Simulation summary

r2SCAN gives SiO2 (P42/mnm) (rutile-type structure, in tension along [100], other stresses relaxed) (remark: past the first instability in r2SCAN) a lateral strain normal to both the tensile axis and [010] at 12.5% elongation of -2.4 %, a lateral strain normal to both the tensile axis and [010] at 15% elongation of -2.8 %, a lateral strain normal to both the tensile axis and [010] at 17.5% elongation of -3.2 %, a lateral strain normal to both the tensile axis and [010] at 20% elongation of -3.6 %, a lateral strain normal to both the tensile axis and [010] at 22.5% elongation of -4.0 % and a lateral strain normal to both the tensile axis and [010] at 25% elongation of -4.3 %. PBEsol predicts that the niobium–oxygen complex (Nb_W–O_Se) in 2H-WSe2 (P63/mmc) (2H polytype, at the measured lattice, charge -1, Cs symmetry, local vibrational mode: the 2nd highest of 5) has a harmonic frequency of 491 1/cm. rev-vdW-DF2 predicts that gaseous Pd(C7H5O2)2 (C7H5O2 has SMILES O=c1cccccc1[O-]) (from the crystal with space group P21/c, 4 formula units per primitive cell) has a permanent dipole moment of 0.00 D, a lowest harmonic frequency ω_min of 24 1/cm and an average Pd-O bond distance of 1.988 Å. r2SCAN ΔSCF gives a Hf atom (bonded to 5 O at 2.03 to 2.27 Å and 1 N at 2.05 Å; bonded to the added N; 3.0 Å into the monoclinic HfO2(010) from the electrode's outer plane) at N on O's site (1.5 Å into the monoclinic HfO2(010) from the electrode's outer plane) in a stack of monoclinic HfO2(010) between TiN(001) electrodes with 7.5 more O per nm² (remark: atoms' shifts narrowly missed their lab check; one small model of the interface; includes a wider rearrangement of the stack; the shift's zero is unsure by a few tenths of an eV; the frozen core made Hf's shifts 21% too large in test molecules) a Hf 4f binding energy shift referenced to the average in defect-free monoclinic HfO2(010) at 3–5.5 Å from the metal of -0.41 eV. DD-r2SCAN + one-dimensional multiphonon theory with HSE06 coupling gives substitutional carbon on the nitrogen site (C_N) in Si2N2O (Cmc21) (spin state with total moment 0 μB for defect charge +1 and 1 μB for defect charge 0) (remark: such values missed their lab check badly, and real capture can be far faster) a direct MPE hole capture cross section at room temperature (initial charge 0) of 1.8e-14 cm². harmonic transition-state theory on optB88-vdW//rev-vdW-DF2 gives the reaction Si3H8* → SiH3SiH2* + SiH3* on Si-terminated tetragonal WSi2(112) precovered with 6.4 Br per nm² (1.24 nm² cell) (remark: the same calculation in rev-vdW-DF2 missed its lab check on clean surfaces' barriers; the layer has a lower arrangement that the search missed; the surface itself rearranges; the layer rearranges into a higher form than its reference, and a lower one may exist; DFT didn't follow the whole path) a decadic logarithm of the reactive sticking coefficient at 300 °C in the absence of blocking by the layer of -16.6. one-shot HSE06 on r2SCAN+rVV10 orbitals and geometries predicts that a free-standing Hf0.5Zr0.5O2 slab (parent phase: monoclinic P21/c, orientation: (001), cation layers: 6) (Hf and Zr in alternate planes, 2×1 cell, bare, doped with 2 N for O and 1 O vacancy per 53 Å² cell, dopants in the second cation layer at the face with the lower vacuum level before doping) (remark: the same calculation in r2SCAN+rVV10 missed its lab check; the doped film is only metastable with the dopants in the middle) has a segregation energy relative to dopants at the film center (negative when segregation is favored) of -0.028 eV per N. HSE06 predicts that the tin–lithium complex (Sn_Hf–Li_i) in monoclinic HfO2 (total magnetization (μB): 1 for q = 0, 0 for q = -1, metastable minimum for q = 0) (remark: one charge is never the lowest (negative U); such values missed their lab check) has an E(q = 0, R_eq of q = -1) − E(q = 0, R_eq of q = 0) of 1.17 eV, a mean number of phonons emitted (Huang–Rhys factor) on relaxing in charge state 0 from the charge -1 geometry of 24, an accepting-mode phonon energy ħΩ for charge state 0, along the 0/-1 configuration coordinate of 43 meV, an E(q = -1, R_eq of q = 0) − E(q = -1, R_eq of q = -1) of 1.13 eV, a mean number of phonons emitted (Huang–Rhys factor) on relaxing in charge state -1 from the charge 0 geometry of 24 and an accepting-mode phonon energy ħΩ for charge state -1, along the 0/-1 configuration coordinate of 42 meV. TASK predicts that interstitial oxygen near the interface between amorphous HfO2 and monolayer MoS2 (0.1 Å into the monolayer MoS2 from interface 1, bonded to 1 S at charge 0, bonded to 1 H + 1 Hf at charge -2) (remark: one site in one model; the defect moves or rebonds away from this site; the same calculation in HSE06 missed its lab check) has an E(0/-2) − E_v, 1L-MoS2 of 1.46 eV. r2SCAN+rVV10 predicts that the band of the O-H stretch of OH bonded to two Zn (one mode per cell) at the reacting site after the step O-H* + O-AlMe2* → (O)2AlMe* + CH4 (earlier: AlMe3 monomer binds at O-H and loses Me as CH4) on amorphous InGaZnO4 surface model (OH coverage = 6.9 nm⁻²) (1.2 nm² per periodic cell) (remark: such values missed their lab check in r2SCAN+rVV10; one small patch, and a learned potential made the glass; noisy force constants; the product may have lower forms) has a harmonic vibrational frequency of 3735 1/cm, a 0→1 transition wavenumber (Morse oscillator estimate) of 3545 1/cm and a harmonic wavenumber after deuteration (H → D) of 2719 1/cm. CCSD(T)//ωB97X-D3(BJ) predicts that the gas-phase formation of SiHCl(CH3)2 and Al(CH3)2Cl from SiHCl2CH3 and Al(CH3)3 via ligand exchange (remark: not checked against measurements) has a ΔH_r(T = 298 K) of -81.3 kJ/mol. HISS predicts that an H atom in an interstitial position near the boundary between orthorhombic HfO2(100) and amorphous Al2O3 (on the a-Al2O3 side, 0.2 Å from interface 1, bonds: 1 O at charge +1, 2 Al at charge -1) (remark: one site in one model; the H stays a proton, with its electrons on the stack's own atoms; its depth differs with its charge; the same calculation in HSE06 missed its lab check) has a disproportionation energy U_eff for 2 D^q → D^(q+1) + D^(q−1), q = 0 of -2.94 eV. optB88-vdW//rev-vdW-DF2 gives dissociation of adsorbed MoBr4 into MoBr3* and Br* on Si-terminated Mo3Si(110) bearing 7.4 CH3 per nm² (slab cell with a surface area of 1.35 nm²) (remark: the same calculation in rev-vdW-DF2 missed its lab check on clean surfaces' barriers; the layer has a lower arrangement that the search missed; the barrier may be far too high, as the top wasn't joined to the reactant; any barrier to entering the layer is left out; no saddle, as the path falls straight to the products) a highest energy on the proposed pathway, relative to the vapour-phase reactant of 0.42 eV. harmonic transition-state theory on r2SCAN+rVV10//rev-vdW-DF2 predicts that the reaction Ru(C6H6)(chd)* → Ru(cyclo[CH2CHCHCHCHCH])(C6H6)* + H* on Ru(10-15) (chd: 1,3-cyclohexadiene) (remark: the same calculation in rev-vdW-DF2 missed its lab check on barriers; an adsorbate's ring lies on the surface, and has nearly left its metal; DFT didn't follow the whole path) has a base-10 logarithm of the forward reaction rate constant in s⁻¹ at 200 °C of 8.8, a base-10 logarithm of the forward reaction rate constant in s⁻¹ at 300 °C of 9.5, a base-10 logarithm of the forward reaction rate constant in s⁻¹ at 400 °C of 9.9 and a log10 of the reverse rate coefficient in s⁻¹ per surface site at 300 °C, for unit coverages of the reacting species of -9.7. r2SCAN+rVV10//rev-vdW-DF2 predicts that the reaction SiH3Cl* → SiH3* + Cl* on Si-terminated PtSi(011) (axes b < a < c) precovered with 3.8 CH2CHCH2 per nm² (1.58 nm² cell) (remark: the same calculation in rev-vdW-DF2 missed its lab check on clean surfaces' barriers; the barrier may be too high, as the path starts above the reactants' lowest state) has an E_TS − E_IS, with the adsorbed reactant as initial state of 1.23 eV, an E_a,rev (from separately adsorbed products) of 1.95 eV, an E_TS − E(gas-phase reactant) of 0.85 eV and a coverage-induced shift of the transition-state energy from its clean-surface value, both relative to the gas phase of 0.78 eV. LDA gives layered hexagonal (held flat) ZnO with Cd on 8.33% of the cation sites (clamped to the wurtzite phase's (0001) plane at +3% biaxial strain, one quasi-random Zn44Cd4O48 cell) (remark: not checked against measurements) a film energy relative to the wurtzite-type film of 120.9 meV per formula unit. optB88-vdW//rev-vdW-DF2 gives the reaction Co(acac)3* → Co(acac)2* + acac* on Co/Si-terminated CoSi2(110) (acac: acetylacetonate) (remark: this method puts whole depositions too far uphill) a ΔE_rxn (species adsorbed separately) of -2.11 eV. HSE06 gives substitutional silver on the silicon site (Ag_Si) in zinc-blende SiGe (chemically ordered alloy, total spin moment of 2 μ_B in the -1 charge state and 1 μ_B in the -2 charge state) (remark: the spin is unsure) a ΔQ (-1/-2) of 1.97 amu^½ Å and a max. atomic displacement, -1/-2 of 0.09 Å. r2SCAN+rVV10 gives the clean RuAl(110) surface with an adsorbed Au_6 cluster (unreacted adsorbed state) (remark: this method missed its lab check; a larger cell may hold a lower, longer shape; the program warned about an electronic state; the slab's magnetism may be an artefact) a flat-lying to heaped or upright conversion energy of 0.44 eV. r2SCAN+rVV10//rev-vdW-DF2 predicts that the reaction Ir(EtCp)(chd)* → Ir(cyclo[CH2CHCHCHCHCH])(EtCp)* + H* on Ir(100) (chd: 1,3-cyclohexadiene) (remark: this method puts whole depositions too far uphill; an adsorbed state has a lower form, perhaps behind a barrier; an adsorbate's ring lies on the surface, and has nearly left its metal) has a ΔE_rxn (species adsorbed separately) of -4.44 eV. optB88-vdW//rev-vdW-DF2 predicts that the reaction chain-C6* → CCCCC* + C* on Al/Co-terminated CoAl(110) (chain-C6: a chain of bare carbon atoms) (remark: not checked against measurements) has a ΔE_rxn (species adsorbed separately) of -0.01 eV. harmonic transition-state theory on r2SCAN+rVV10//rev-vdW-DF2 predicts that bond cleavage in adsorbed SiBr3I yielding SiBr3* + I* on the Mo/Si termination of tetragonal MoSi2(110) (remark: the same calculation in rev-vdW-DF2 missed its lab check on barriers; the barrier may be too low, as DFT didn't follow the whole path) has a base-10 logarithm of the forward reaction rate constant in s⁻¹ at 200 °C of 9.0, a base-10 logarithm of the forward reaction rate constant in s⁻¹ at 300 °C of 9.6, a base-10 logarithm of the forward reaction rate constant in s⁻¹ at 400 °C of 10.0, a log10 of the reverse rate coefficient in s⁻¹ per surface site at 300 °C, for unit coverages of the reacting species of 4.0 and a log10 γ at 300 °C, γ = reaction probability per gas-surface collision of 0.0. transition-state theory on r2SCAN+rVV10 gives an isolated In adatom on H-terminated Si(100)-(2×1) (one H per dimer atom) (remark: this method missed its lab check on barriers; may depend on the cell and k-mesh) a per-path rate constant for hopping in the direction with the second-lowest barrier at 25 °C of 1.3e+06 s⁻¹, a per-path rate constant for hopping in the direction with the second-lowest barrier at 100 °C of 1.8e+07 s⁻¹, a per-path rate constant for hopping in the direction with the second-lowest barrier at 250 °C of 3.8e+08 s⁻¹ and a per-path rate constant for hopping in the direction with the second-lowest barrier at 400 °C of 2e+09 s⁻¹. LAK on r2SCAN geometries predicts that an O atom (neighbours Ga at 1.86 Å (which has 4 O), Ga at 1.89 Å (4 O), Ga at 2.00 Å (4 O); 2.58 Å from the defect) at an O vacancy holding one H (charge +1; as H on metal; the missing O was bonded to 2 Ga and 1 Zn; nearest metals Ga at 1.7 Å, Zn at 1.8 Å, Ga at 3.0 Å, Zn at 3.3 Å and Ga at 3.5 Å) in amorphous ternary oxide containing gallium and zinc in a mole ratio of 2 to 1 (remark: such values missed their lab check; a learned potential made the glass) has a nuclear quadrupole coupling constant C_Q of ¹⁷O of 5.04 MHz and an EFG asymmetry parameter η of 0.13.